formula & symmetry & case & functional & remark & result \\
\hline
CuGaSSe & - & sheet & PBE & - & electronic density of states near the Fermi level (within about 0.2 eV) 0.640 states/eV per atom \\
AuAlO2 & P4/mmm & - & SevenNet-l3i5 (machine-learned potential) & doubtful: it includes the strain energy of another functional's geometry & formation energy per atom -1.0 eV/atom \\
CrY₂CaO₆ & R3̄, No. 148 & -3% biaxial strain in the (0001) plane & BLYP & - & electronic density of states near the Fermi level (within about 0.2 eV) 0.563 states/eV per atom; spin polarisation near the Fermi level 100 %; largest single-site spin moment (m_max) 1.859 Bohr magnetons \\
Sn₂VSe₆ & P3̄m1, No. 164 & - & PBE+D3(BJ) & - & unit cell dimension a 3.731 Å; cell parameter along the c axis 17.47 Å; theoretical density 6.010 g/cm^3; mean NN distance 2.654 Å; shortest Se–neighbor distance in the first coordination shell 2.557 Å; longest Se bond length in the first coordination shell 2.703 Å \\
ThOSe & P4/nmm & - & SevenNet-l3i5 (machine-learned potential) & - & G_H 47.20 GPa; modulus of elasticity (Hill average) 124.4 GPa; single-crystal elastic constant C11 203.0 GPa; single-crystal elastic constant C12 100.3 GPa; single-crystal elastic constant C13 85.18 GPa; single-crystal elastic constant C33 120.7 GPa \\
Ge₂Ga₂Se₅ & P3̄m1, No. 164 & - & LDA & - & lowest optical phonon frequency at Γ (imaginary shown as negative) -57.31 1/cm \\
Zn₂Cd₅SSe₆ & R3m, No. 160 & - & MACE-MPA-0 (machine-learned potential) & - & G_H 15.21 GPa; modulus of elasticity (Hill average) 40.97 GPa; single-crystal elastic constant C11 68.66 GPa; single-crystal elastic constant C12 33.15 GPa; single-crystal elastic constant C13 29.35 GPa; single-crystal elastic constant C33 80.53 GPa \\
Au₃AgO₂ & R3̄m, No. 166 & -1.5% biaxial strain in the (0001) plane & TPSS & - & hole eff. mass (directional harmonic avg.) 0.344 m₀; energy relative to the unstrained structure 1.738 meV per atom; half-trace of the in-plane stress tensor (compression negative) -1.049 GPa \\